Computed values

formula, system, theory, remark, Bader charge on Hf in the ground state [e], "Q_Bader of Hf (final state, incl. core-hole charge) [e]"
"hydroxylated monoclinic (-111) HfO2 with surface densities of 2.3 × 10¹⁴ cm⁻² terminal OH, 2.3 × 10¹⁴ cm⁻² bridging OH and 2.3 × 10¹⁴ cm⁻² H2O", "surface Hf atom (bonded to 6 O, and to O of the adsorbate; 1.9 Å below the adsorbate-free surface's top heavy atom) beside reacted hexafluoroacetylacetone (enol) (split into C5HF6O2 (on Hf) and H (on O)), coverage 0.76 × 10¹⁴ cm⁻²", r2SCAN on r2SCAN+rVV10 geometries, other products may be lower, 2.70, 2.85